At the HISS level, O(N) in sinoite (Si2N2O) (spin magnetic moments of 0 and 1 μB in charge states -1 and -2, respectively, metastable in charge state -1) (remark: one charge is never the lowest (negative U); such values missed their lab check) shows a relaxation energy in charge state -1, from the equilibrium geometry of charge state -2 of 1.99 eV, a Huang–Rhys factor in charge state -1, starting from the geometry of charge state -2 of 59, a 1D effective phonon energy ħΩ, charge -1, -1/-2 CCD of 31 meV, a 1D effective phonon energy ħΩ, charge -2, -1/-2 CCD of 33 meV and a PL FWHM (0 K, hole capture, initial charge -2) of 0.55 eV. According to DD-r2SCAN, the O(i)–P(Si) complex in α-quartz SiO2 (P3_221) (spin magnetic moments of 1 and 0 μB in charge states 0 and -1, respectively, metastable in charge state -1) (remark: such values missed their lab check) has a relaxation energy in charge state 0, from the equilibrium geometry of charge state -1 of 1.71 eV, a Huang–Rhys factor in charge state 0, starting from the geometry of charge state -1 of 35, a 1D effective phonon energy ħΩ, charge 0, 0/-1 CCD of 43 meV, a relaxation energy in charge state -1, from the equilibrium geometry of charge state 0 of 1.78 eV, a Huang–Rhys factor in charge state -1, starting from the geometry of charge state 0 of 36 and a 1D effective phonon energy ħΩ, charge -1, 0/-1 CCD of 44 meV.